According to transition-state theory on r²SCAN+rVV10, the reaction SiH4(g) + Cl* → H* + SiH3Cl(g) (exchange with a surface group; the two bonds swap partners) at a surface Si atom on Cl-covered Si(110) (1.25 nm² cell) (remark: not checked against measurements; includes the strain of a crowded layer) has a log10 of the rate of crossing the barrier in s⁻¹ (from the gas at 1 Torr, per free site, 400 °C) of -14.3, a log10 of the rate of crossing the barrier in s⁻¹ (from the gas at 1 Torr, per free site, 600 °C) of -10.4, a log10 of the rate of crossing the barrier in s⁻¹ (from the gas at 1 Torr, per free site, 800 °C) of -8.0 and a log10 of the rate of crossing the barrier in s⁻¹ (from the gas at 1 Torr, per free site, 1000 °C) of -6.2.